First-principles data

formula, space group, system, theory, remark, result
Na3SbS3, P2_13, -, r²SCAN, -, volume per atom 23.2 Å³ per atom
Nd3Y(BO3)4, Pm, -, r²SCAN, -, crystallographic density Dx 5.47 g/cc; energy relative to competing phases 18 meV atom⁻¹
Li2CoF5, C2/m, -, r2SCAN+U, -, crystallographic density Dx 3.21 g/cc; energy relative to competing phases 64 meV atom⁻¹
LuPdZn, P-62m, "wavelength: 633, thickness: 10", GGA-PBE, -, minimum plasma energy over polarizations 3.29 eV; power reflection coefficient at 633 nm 62 %; plasmonic figure of merit −ε′/ε″ at 633 nm 0.70; CIELAB L* 79; CIE a* 2; b* 6
CsIF, I4/mmm, -, HSE06, -, "theoretical smallest direct band-gap energy Eg,dir 2.94 eV"
Mg2ZnWN4, Pmn2_1, -, "r2SCAN, static, by perturbation theory", -, static Kurtz–Perry effective NLO coefficient dKP 4.38 pm/V; max. static d_eff (all polarizations parallel) 4.87 pm/V
LuSI, Pmmn, -, "r2SCAN, of the electrons alone", -, birefringence magnitude 0.245; index of refraction (n) 2.137
KTlTe2, P6_3/mmc, -, r2SCAN+rVV10, -, volume per atom 38.9 Å³ per atom
ErSc3O6, Ia-3, -, r²SCAN, without LO-TO splitting, highest optical phonon frequency at Γ 659 cm^-1
BiSbBr2, C2/m, -, r2SCAN+rVV10, -, magnetization M 0.00 Bohr magnetons per atom
Li2Mg2HgCd5, R-3m, -, "r2SCAN, for the best-conducting or the mean polarisation", -, lowest plasmon energy ħω_p (highest-conductivity or averaged polarization) 8.75 eV
RaNbO3, R-3m, -, r²SCAN, -, crystallographic density Dx 8.14 g/cc; energy relative to competing phases 39 meV atom⁻¹; cohesive energy 6.26 eV atom⁻¹; N(EF) 0.22 per eV per atom